Compound; Space group; Theory; Result; experiment
TiS; P63/mmc; r2SCAN meta-GGA; "ħΩ_p 3.4 eV; square root of the mean-square Fermi velocity 0.27 ×10⁶ m/s; electron–phonon coupling-weighted log-average phonon energy ħω_log 21 meV; λ-weighted rms phonon frequency √⟨ω²⟩ 26 meV; λ⟨(ħω)²⟩ 390 meV²; median phonon energy weighted by α²F(ω)/ω 20 meV"; -
DyAg2In; Fm-3m; r2SCAN meta-GGA; "ħΩ_p 4.9 eV; square root of the mean-square Fermi velocity 0.75 ×10⁶ m/s; density of states at the Fermi level for both spins 0.35 per eV per atom; λ 0.39; λ_tr 0.43; energy below which phonons contribute 50% of the transport coupling constant λ_tr 6.8 meV"; -
PtSbS; P213; PBEsol + spin-orbit coupling; "ħΩ_p 2.7 eV; square root of the mean-square Fermi velocity 0.34 ×10⁶ m/s; electron–phonon coupling-weighted log-average phonon energy ħω_log 15 meV; λ-weighted rms phonon frequency √⟨ω²⟩ 20 meV; λ⟨(ħω)²⟩ 240 meV²; median phonon energy weighted by α²F(ω)/ω 12 meV"; -
tetragonal yttrium tetraboride (YB4); P4/mbm, No. 127; r2SCAN meta-GGA; "Drude plasma frequency in the a direction 2.9 eV; plasma frequency ω_p along c 4.2 eV"; -
LaCuSn; P63/mmc; r2SCAN meta-GGA; "Drude plasma frequency in the a direction 2.3 eV; plasma frequency ω_p along c 1.2 eV"; -
LaPdSn; P-62m; PBEsol + spin-orbit coupling; "Drude plasma frequency in the a direction 1.6 eV; plasma frequency ω_p along c 2.7 eV"; -
Ba2Sb; I4/mmm; r2SCAN meta-GGA; "ħΩ_p 1.9 eV; square root of the mean-square Fermi velocity 0.38 ×10⁶ m/s; density of states at the Fermi level for both spins 0.43 per eV per atom; λ 0.37; λ_tr 0.42; energy below which phonons contribute 50% of the transport coupling constant λ_tr 5.5 meV"; -
tetragonal Hf5MnZn4; P4/mmm, No. 123; r2SCAN meta-GGA; "ħΩ_p 2.5 eV; square root of the mean-square Fermi velocity 0.38 ×10⁶ m/s; density of states at the Fermi level for both spins 0.30 per eV per atom; λ 0.16; λ_tr 0.18; energy below which phonons contribute 50% of the transport coupling constant λ_tr 14 meV"; -
hexagonal BaCu; P63/mmc, No. 194; r2SCAN meta-GGA; "ħΩ_p 2.7 eV; square root of the mean-square Fermi velocity 0.48 ×10⁶ m/s; density of states at the Fermi level for both spins 0.43 per eV per atom; λ 0.18; λ_tr 0.19; energy below which phonons contribute 50% of the transport coupling constant λ_tr 8.7 meV"; -
hexagonal LaAuIn; P-62m, No. 189; PBEsol + spin-orbit coupling; "Drude plasma frequency in the a direction 2.0 eV; plasma frequency ω_p along c 3.5 eV"; -
hexagonal Zr6RuTe2; P-62m, No. 189; r2SCAN meta-GGA; "ħΩ_p 3.5 eV; square root of the mean-square Fermi velocity 0.40 ×10⁶ m/s; electron–phonon coupling-weighted log-average phonon energy ħω_log 12 meV; λ-weighted rms phonon frequency √⟨ω²⟩ 15 meV; λ⟨(ħω)²⟩ 130 meV²; median phonon energy weighted by α²F(ω)/ω 13 meV"; -
YPdZn; Pnma; r2SCAN meta-GGA; "Drude plasma frequency in the a direction 4.2 eV; ω_p (E ∥ b) 5.1 eV; plasma frequency ω_p along c 2.7 eV"; -
tetragonal Sc5Sb4Te; I4/m, No. 87; PBEsol + spin-orbit coupling; "ħΩ_p 3.4 eV; square root of the mean-square Fermi velocity 0.62 ×10⁶ m/s; density of states at the Fermi level for both spins 0.28 per eV per atom; λ 0.16; λ_tr 0.19; energy below which phonons contribute 50% of the transport coupling constant λ_tr 23 meV"; -
monoclinic Zr6C3O2; C2/m, No. 12; r2SCAN meta-GGA; "ħΩ_p 3.5 eV; square root of the mean-square Fermi velocity 0.49 ×10⁶ m/s; density of states at the Fermi level for both spins 0.27 per eV per atom; λ 0.36; λ_tr 0.37; energy below which phonons contribute 50% of the transport coupling constant λ_tr 28 meV"; -
tetragonal Sr2Ca2Mg; I4/mmm, No. 139; r2SCAN meta-GGA; "ħΩ_p 3.6 eV; square root of the mean-square Fermi velocity 0.42 ×10⁶ m/s; electron–phonon coupling-weighted log-average phonon energy ħω_log 10 meV; λ-weighted rms phonon frequency √⟨ω²⟩ 13 meV; λ⟨(ħω)²⟩ 43 meV²; median phonon energy weighted by α²F(ω)/ω 12 meV"; -
tetragonal tantalum disilicide (TaSi2); I4/mmm, No. 139; r2SCAN meta-GGA; "Drude plasma frequency in the a direction 6.2 eV; plasma frequency ω_p along c 5.0 eV"; TaSi2 (P6222): plasma energy 2.6 eV (optical), plasma energy 3.45 eV (optical)
CsCl-type IrAl; -; r2SCAN meta-GGA; "ħΩ_p 4.4 eV; square root of the mean-square Fermi velocity 0.74 ×10⁶ m/s; electron–phonon coupling-weighted log-average phonon energy ħω_log 15 meV; λ-weighted rms phonon frequency √⟨ω²⟩ 22 meV; λ⟨(ħω)²⟩ 47 meV²; median phonon energy weighted by α²F(ω)/ω 15 meV"; -
orthorhombic MoCo2B4; Immm, No. 71; r2SCAN meta-GGA; "ħΩ_p 4.0 eV; square root of the mean-square Fermi velocity 0.44 ×10⁶ m/s; electron–phonon coupling-weighted log-average phonon energy ħω_log 35 meV; λ-weighted rms phonon frequency √⟨ω²⟩ 48 meV; λ⟨(ħω)²⟩ 410 meV²; median phonon energy weighted by α²F(ω)/ω 29 meV"; -
tetragonal pentatantalum trisilicide; -; r2SCAN meta-GGA; "Drude plasma frequency in the a direction 2.3 eV; plasma frequency ω_p along c 2.8 eV"; -
CsCl-type LuHg; -; r2SCAN meta-GGA; "ħΩ_p 5.5 eV; square root of the mean-square Fermi velocity 0.73 ×10⁶ m/s; density of states at the Fermi level for both spins 0.52 per eV per atom; λ 0.43; λ_tr 0.52; energy below which phonons contribute 50% of the transport coupling constant λ_tr 6.7 meV"; -
ErGa6; P4/nbm; r2SCAN meta-GGA; "ħΩ_p 4.8 eV; square root of the mean-square Fermi velocity 1.01 ×10⁶ m/s; density of states at the Fermi level for both spins 0.16 per eV per atom; λ 0.58; λ_tr 0.55; energy below which phonons contribute 50% of the transport coupling constant λ_tr 8.2 meV"; -
hexagonal PrRu3B2; P6/mmm, No. 191; r2SCAN meta-GGA; "Drude plasma frequency in the a direction 4.1 eV; plasma frequency ω_p along c 5.3 eV"; -
hexagonal CoAl6Ge2; P-62m, No. 189; r2SCAN meta-GGA; "ħΩ_p 5.0 eV; square root of the mean-square Fermi velocity 0.93 ×10⁶ m/s; electron–phonon coupling-weighted log-average phonon energy ħω_log 17 meV; λ-weighted rms phonon frequency √⟨ω²⟩ 23 meV; λ⟨(ħω)²⟩ 170 meV²; median phonon energy weighted by α²F(ω)/ω 17 meV"; -
trigonal Fe2Zn; P-3m1, No. 164; DFT (PBEsol); "majority-spin plasma energy 4.5 eV; majority-spin electronic density of states N_↑(E_F) 0.35 per eV per atom; majority-spin electron–phonon coupling constant λ 0.22; majority-spin transport electron-phonon coupling constant 0.22; plasma frequency of the minority-spin carriers 2.2 eV; density of states at the Fermi energy in the minority spin channel 0.11 per eV per atom"; -